NbW₃Se₇Te (P3m1, no. 156); HSE12; DOS within ~0.4 eV of EF 0.187 states/eV per atom
ZrMn₂Zn₃ (P4/mmm, no. 123), -3% biaxial strain parallel to (001); DFT-PBEsol; DOS within ~0.4 eV of EF 0.677 states/eV per atom; highest spin moment of any atom 3.203 Bohr magnetons; E(ε) − E(0) 5.426 meV/atom; ⟨σ∥⟩ (tension positive) -1.996 GPa
TaMoSi2C4 (P3m1), P3m1 order with 30% unlike pairs; DFT (r2SCAN); DOS within ~0.4 eV of EF 0.400 states/eV per atom; energy measured from that of the P3m1 ordering with an unlike-pair fraction of 20% 59.54 meV/atom
Nb₁₁Ru (Immm, no. 71), uniaxial strain ∥ [010]: +3%, transverse dimensions constant; DFT-PBEsol; DOS within ~0.4 eV of EF 1.128 states/eV per atom; E(ε) − E(0) 12.60 meV/atom; axial stress under uniaxial loading (tensile positive) 8.384 GPa
Y6AlN7 (I4/mmm), on the lattice of Sc6AlN7; mBEEF; DOS within ~0.4 eV of EF 0.073 states/eV per atom
Cu4Cd3SnBi4 (P-43m); hybrid DFT (HSE06); DOS within ~0.4 eV of EF 0.278 states/eV per atom
IrCo2 (P-3m1), +0.8% biaxial strain in the (0001) plane; DFT-PBEsol; DOS within ~0.4 eV of EF 1.243 states/eV per atom; highest spin moment of any atom 1.636 Bohr magnetons; E(ε) − E(0) 2.836 meV/atom; ⟨σ∥⟩ (tension positive) 4.983 GPa
Sc₃Hf₂TiIr₆ (Cmmm, no. 65); r²SCAN+SOC; DOS within ~0.4 eV of EF 0.544 states/eV per atom
PrAg₇O₁₂ (Im3̄, no. 204), uniaxial strain ∥ [110]: +2.25%, transverse dimensions constant; DFT (r2SCAN); DOS within ~0.4 eV of EF 0.324 states/eV per atom; E(ε) − E(0) 3.902 meV/atom; axial stress under uniaxial loading (tensile positive) 4.809 GPa
MgScTi₄Co₆ (I4/mmm, no. 139), under 5 GPa pressure; DFT (r2SCAN); DOS within ~0.4 eV of EF 0.379 states/eV per atom; spin polarisation near the Fermi level 71.59 %; highest spin moment of any atom 1.102 Bohr magnetons
Nb₂Se₅ (C2/m, no. 12); DFT (r2SCAN); DOS within ~0.4 eV of EF 0.328 states/eV per atom
NaRuFeP₂ (F222, no. 22), atomic ordering with I4̄m2 symmetry; LAK; DOS within ~0.4 eV of EF 0.517 states/eV per atom
InCr₄NiSe₈ (F4̄3m, no. 216), uniaxially strained by +1.5% along [001]; DFT (r2SCAN) (remark: doubtful: the run may have ended in a false, metastable or unconverged electronic or spin state); DOS within ~0.4 eV of EF 0.277 states/eV per atom; E(ε) − E(0) -1.190 meV/atom
CsUCuSe₃ (Cmcm, no. 63), +1.5% biaxial strain parallel to (100); DFT-PBEsol; DOS within ~0.4 eV of EF 1.008 states/eV per atom; spin polarisation near the Fermi level 98.55 %; highest spin moment of any atom 1.901 Bohr magnetons; E(ε) − E(0) 2.896 meV/atom; ⟨σ∥⟩ (tension positive) 1.108 GPa
Hf3TaS2Te5Se (Pm), +1.5% biaxial strain in the (010) plane; HSE06+D3(BJ); DOS within ~0.4 eV of EF 0.292 states/eV per atom; E(ε) − E(0) 3.158 meV/atom; ⟨σ∥⟩ (tension positive) 1.277 GPa
TaTi₃O₈ (R3̄, no. 148); hybrid DFT (HSE06); DOS within ~0.4 eV of EF 0.140 states/eV per atom; spin polarisation near the Fermi level 98.96 %; highest spin moment of any atom 0.278 Bohr magnetons
ordered SrMg₀.₂₅Zn₀.₇₅ (P4/mmm, no. 123); DFT (r2SCAN); DOS within ~0.4 eV of EF 0.736 states/eV per atom
Ag3GeS4 (Pmn21), -2% uniaxial strain along [001]; r²SCAN-L; DOS within ~0.4 eV of EF 0.641 states/eV per atom
B₅Al₃N₄As₄ (R3m, no. 160); DFT (r2SCAN); DOS within ~0.4 eV of EF 0.138 states/eV per atom
V₂MoSe₆ (P1, no. 1), atomic ordering with P1 symmetry; DFT (r2SCAN); DOS within ~0.4 eV of EF 0.432 states/eV per atom
Ru₆Sn₅P (Immm, no. 71); MS-PBEl; DOS within ~0.4 eV of EF 0.555 states/eV per atom
Cr₃FeCo₄ (I4/mmm, no. 139), +3% biaxial strain parallel to (001); DFT-PBEsol (remark: doubtful); DOS within ~0.4 eV of EF 1.101 states/eV per atom; highest spin moment of any atom 2.132 Bohr magnetons; E(ε) − E(0) 19.94 meV/atom; ⟨σ∥⟩ (tension positive) 9.950 GPa; spin polarisation near the Fermi level -4.08 %
Y₄In₂O (P2₁/m, no. 11), +1% biaxial strain parallel to (001); vdW-DF2; DOS within ~0.4 eV of EF 0.711 states/eV per atom
ordered Ga₀.₅Al₀.₅As₀.₁₂₅P₀.₁₂₅Sb₀.₇₅ (Cm, no. 8), under 1.5 GPa pressure; TPSS; DOS within ~0.4 eV of EF 0.051 states/eV per atom
ordered PdTe₀.₅Se₁.₅ (Pc, no. 7); hybrid DFT (HSE06); DOS within ~0.4 eV of EF 0.462 states/eV per atom
Pb₃Ag₂Zn₂P₄ (P3̄m1, no. 164); OFR2; DOS within ~0.4 eV of EF 0.166 states/eV per atom
Re4Se5Te3 (P3m1); DFT (r2SCAN); DOS within ~0.4 eV of EF 0.789 states/eV per atom
La4Ni6Au2SiGe7 (I-42m); DFT (r2SCAN); DOS within ~0.4 eV of EF 0.530 states/eV per atom
ThMn₂Si₂ (I4/mmm, no. 139), uud spin arrangement; DFT-PBEsol; DOS within ~0.4 eV of EF 0.656 states/eV per atom; spin polarisation near the Fermi level -8.16 %; highest spin moment of any atom 1.654 Bohr magnetons; energy relative to the ferromagnetically initialized state -17.37 meV per Mn atom; vs measured: ThMn2Si2 (tetragonal, I4/mmm): ordered moment 1.75 μB (for Mn)
La12PdAuIn4 (P-62m), -0.75% biaxial strain in the (0001) plane; DFT (r2SCAN); DOS within ~0.4 eV of EF 1.172 states/eV per atom; E(ε) − E(0) 0.537 meV/atom; ⟨σ∥⟩ (tension positive) -0.417 GPa
Ba₃Bi₂O₇ (I4/mmm, no. 139), +3% biaxial strain parallel to (001); DFT-PBEsol; DOS within ~0.4 eV of EF 0.154 states/eV per atom; E(ε) − E(0) 17.22 meV/atom; ⟨σ∥⟩ (tension positive) 5.101 GPa
WAlO₄ (Cmmm, no. 65); DFT (r2SCAN); DOS within ~0.4 eV of EF 0.131 states/eV per atom; relative energy vs. P21/c ordering -98.65 meV/atom